bare (111) face of platinum, reaction Hf(NMe2)4 → C8H23HfN4* + H* (by C-H scission; Hf(NMe2)4 = tetrakis(dimethylamido)hafnium) at a full inhibitor layer of butylphosphonic acid (bound by BuPO3H2 → PC4H10O3* + ½ H2; 4.8 per nm²), less one molecule per cell,, 1.67 nm² cell | rev-vdW-DF2//r2SCAN+rVV10 (remark: not checked against measurements; other bonds change too; the reference layer relaxed to a lower form) | ΔE_rxn (separated reactants → adsorbed products): -2.50 eV
amorphous SiO₂ with 4.1 OH/nm², reaction O-[C3H9Si]* + Cu(dmap)2 → O-Cu(dmap)* + [C3H9Si]dmap (Cu(dmap)2 = bis(1-dimethylamino-2-propoxo)copper) at a full inhibitor layer of (dimethylamino)trimethylsilane (bound by SiMe3(NMe2) + H* → SiC3H9* + C2H7N; 2.8 per nm²), less one molecule per cell,, 1.45 nm² cell | r2SCAN+rVV10 (remark: not checked against measurements; one patch of a glass that a learned potential made; the slab has a lower form) | ΔE_rxn (separated reactants → adsorbed products): 0.21 eV | E(separated products) − E(separated reactants): 0.75 eV